formula  case  theory  remark  result
amorphous Al<sub>2</sub>O<sub>3</sub> with 7.2 OH/nm²  bis(acetylacetonato)dioxomolybdenum adsorbed on a full inhibitor layer of aniline (bound by aniline + OH* → C6H6N* + H2O; 4.5 per nm²), less one molecule per cell,, 1.11 nm² supercell, gas pressure 10 Pa  transition-state theory on optB88-vdW//r2SCAN+rVV10  not checked against measurements; crowded by its periodic images; one patch of a glass that a learned potential made; the slab has a lower form; with estimated vibrations  log10 of the equilibrium fractional coverage by the intact molecule, ignoring reactions (250 °C) -4.8
amorphous SiO<sub>2</sub> with 4.1 OH/nm²  dicarbonyl(cyclopentadienyl)(ethyl)ruthenium adsorbed on a full inhibitor layer of bis(dimethylamino)dimethylsilane (bound by SiMe2(NMe2)2 + H* → SiC4H12N* + C2H7N; 2.1 per nm²), 1.45 nm² supercell, gas pressure 10 Pa  transition-state theory on optB88-vdW//r2SCAN+rVV10  not checked against measurements; one patch of a glass that a learned potential made; the slab has a lower form; with estimated vibrations  log10 of the equilibrium fractional coverage by the intact molecule, ignoring reactions (250 °C) -5.1
Ru(0001), with a quarter layer of O in hcp hollows (2×2)  MoCl5 adsorbed on a full inhibitor layer of aniline (bound by aniline → C6H6N* + ½ H2; 4.0 per nm²), 1.76 nm² cell, gas at 10 Pa  transition-state theory on optB88-vdW//r2SCAN+rVV10  not checked against measurements; each molecule is taken to wait as the bound ion; the adsorbed precursor is ionized, so this holds only at about one per cell; with estimated vibrations  log10 of the equilibrium fractional coverage by the intact molecule, ignoring reactions (400 °C) -2.1
bare TiN(100)  reaction TiBr4 → TiBr3* + Br*, 1.16 nm² cell, gas at 10 Pa  transition-state theory on rev-vdW-DF2//r2SCAN+rVV10  this method missed its lab check on sticking probabilities; its electronic state is in doubt  Arrhenius activation energy of the reaction from the adsorbed state (250 °C) 0.99 eV; log10 of the rate constant of the reaction from the adsorbed state in s⁻¹ (250 °C) 3.8; log10 of the reverse rate constant in s⁻¹ (250 °C) 11.4; log10 of the forward rate per site in s⁻¹, ignoring the reverse reaction (250 °C) 3.6
amorphous HfO<sub>2</sub> with 6.7 OH/nm²  reaction O-H* + Hf(NMe2)4 → O-Hf(NMe2)3* + HNMe2 (Hf(NMe2)4 = tetrakis(dimethylamido)hafnium) at a full inhibitor layer of (diethylamino)trimethylsilane (bound by SiMe3(NEt2) + H* → SiC3H9* + C4H11N; 2.5 per nm²), less one molecule per cell,, 1.19 nm² supercell, gas pressure 10 Pa  transition-state theory on optB88-vdW//r2SCAN+rVV10  not checked against measurements; from a constrained structure, not a true saddle; one patch of a glass that a learned potential made; the top may be a constrained point on the way into the layer; with estimated vibrations  log10 of the rate constant of the reaction from the adsorbed state in s⁻¹ (250 °C) 7.8; log10 of the reverse rate constant in s⁻¹ (250 °C) 11.8
bare Cu(111)  reaction Ru(EtCp)(dmpd) → C14H19Ru* + H* (by C-H scission; Ru(EtCp)(dmpd) = (2,4-dimethylpentadienyl)(ethylcyclopentadienyl)ruthenium) at a full inhibitor layer of 3-hexyne (bound by hexyne → C6H9* + ½ H2; 2.7 per nm²), less one molecule per cell,, 1.48 nm² cell, gas at 10 Pa  transition-state theory on optB88-vdW//r2SCAN+rVV10  not checked against measurements; an unconfirmed saddle; assumes that the H is carried off; the inhibitors move aside, over an unknown barrier; with estimated vibrations  log10 of the net rate per site in s⁻¹, ignoring competing reactions (150 °C) -7.9; log10 of the net rate per site in s⁻¹, ignoring competing reactions (250 °C) -6.6; log10 of the net rate per site in s⁻¹, ignoring competing reactions (350 °C) -5.7
amorphous InGaZnO4 with 6.9 OH per nm²  reaction O-H* + Hf(NEtMe)4 → O-Hf(NEtMe)3* + HNEtMe (Hf(NEtMe)4 = tetrakis(ethylmethylamido)hafnium), 2.33 nm² cell, gas at 10 Pa  transition-state theory on HSE06-D3(BJ)//r2SCAN+rVV10  r2SCAN+rVV10 missed its lab check on sticking probabilities; includes a rearrangement of the surface; one patch of a glass that a learned potential made; other bonds change too; the adsorbed molecule has a nearly broken bond; the slab has a lower form  log10 of the net rate per site in s⁻¹, ignoring competing reactions (150 °C) 4.1; log10 of the net rate per site in s⁻¹, ignoring competing reactions (250 °C) 4.1; log10 of the net rate per site in s⁻¹, ignoring competing reactions (350 °C) 4.0; log10 of the net rate per site in s⁻¹, ignoring competing reactions (450 °C) 4.0
bare W(110)  reaction [C6H5O]* + Hf(NMe2)4 → NMe2* + [C6H5O]Hf(NMe2)3* (Hf(NMe2)4 = tetrakis(dimethylamido)hafnium) at a full inhibitor layer of phenol (bound by phenol → C6H5O* + ½ H2; 2.7 per nm²), 1.48 nm² cell  r2SCAN+rVV10  an unconfirmed saddle  reacting Hf-O distance at the transition state 2.17 Å; reacting Hf-N distance at the transition state 2.83 Å; reacting N-W distance at the transition state 2.49 Å
Cu2O(100) with 5.6 bridging OH per nm² (a model of copper's native oxide)  reaction O-[C6H11]* + Ru(EtCp)2 → O-Ru(EtCp)* + [C6H11]EtCp (Ru(EtCp)2 = bis(ethylcyclopentadienyl)ruthenium) at a full inhibitor layer of 3-hexyne (bound by hexyne + H* → C6H11*; 2.8 per nm²), less one molecule per cell,, 1.43 nm² cell  optB88-vdW//r2SCAN+rVV10  not checked against measurements  reaction energy (from the separated reactants to the adsorbed products) 1.09 eV; reaction energy (from the separated reactants to the separated products) 1.54 eV
bare Mo(110) surface  triisobutylaluminium adsorbed on a full inhibitor layer of aniline (bound by aniline → C6H6N* + ½ H2; 2.6 per nm²), slab cell with a surface area of 1.54 nm²  r2SCAN+rVV10  -  shortest distance from the molecule's Al to an inhibitor's C 2.80 Å; height of the precursor's Al above the undisturbed layer's top heavy atom 2.6 Å; net Bader charge of the adsorbed molecule -0.01 e